Within DFT (PBEsol), ordered CaGe0.75Si0.25 in Pm (partner: GaN(10-10)) is found to have an interfacial adhesion work W_adh with GaN(10−10) (GGA-PBEsol) of 1.25 J/m2 and a wetting ratio W_ad/2γ with GaN(10−10) (PBEsol) of 0.74.